r²SCAN gives Sc3ON2 in Immm an average volume per atom of 11.2 Å^3/atom.